DFT results

Compound  Space group  Case  Functional  Remark  Highest zone-center phonon [cm-1]
rhombohedral In₂Ga₂Al₃Sb₇  R3m  -  PBEsol  without LO-TO splitting  320
tetragonal Cs₅AgCl₄  I4/mmm  -  PBEsol  without LO-TO splitting  134
WMo2C3  Amm2  -  PET-OMat-S (machine-learned potential)  without LO-TO splitting  649
monoclinic InAl₃Ga₂N₆  Cm  +1.5% biaxial strain in the (001) plane  PBEsol  without LO-TO splitting  713
InGa2AlAs4  Pmm2  +1.6% biaxial strain in the (100) plane  SOGGA  without LO-TO splitting  361
tetragonal MgZn₂SSe₂  I-4m2  +1% biaxial strain in the (100) plane  PBEsol  without LO-TO splitting  335
rhombohedral ordered Mg₀.₂Hg₀.₈Se  R3m  on the lattice of MgCd4Se5  PET-MAD-S 1.6 (machine-learned potential)  without LO-TO splitting  302
orthorhombic LaPd  Cmcm  -  PBEsol  without LO-TO splitting  125